First-principles data

Task: estimate the LAK on r2SCAN geometries result for an In atom (bonded to 5 O; 3.78 Å from the defect) at interstitial H (charge -1; as H on metal; nearest metals In at 1.9 Å, In at 2.0 Å, Zn at 3.3 Å, Zn at 3.3 Å and Ga at 3.3 Å) in InGaZnO4 with an amorphous structure (remark: such values missed their lab check, which had only other elements; a learned potential made the glass; usually not the lowest form at this charge).
Answer: ¹¹⁵In nuclear quadrupole coupling constant (C_Q) -302 MHz